{"formula": "BeCu2", "sg": "I4/mmm", "xc": "AM05", "formation energy [eV/atom]": -0.08}
{"formula": "MgPd₉Zn₂", "sg": "P3̄m1", "xc": "r2SCAN+SOC", "formation energy [eV/atom]": -0.36}
{"formula": "CuGa₃Ni₂", "sg": "P3̄m1", "xc": "SCAN", "remark": "doubtful: it includes the strain energy of another functional's geometry", "formation energy [eV/atom]": -0.26}
{"formula": "CuSi₂Zr", "sg": "P4/nmm", "xc": "DFT-PBEsol", "formation energy [eV/atom]": -0.62}